DFT results

rhombohedral CrVO3 [#148], start: r²SCAN by DFT (r2SCAN) => band gap of the r2SCAN run from which G0W0 starts 0.49 eV
orthorhombic Mg3Be2Te5 [#36] by r2SCAN+rVV10 => magnetic moment 0.00 μB/atom
orthorhombic CaB2C6 [#42] by DFT-LDA => formation energy -0.18 eV/atom
zavaritskite (BiOF) [P4/nmm] by r2SCAN meta-GGA => magnetic moment 0.00 μB/atom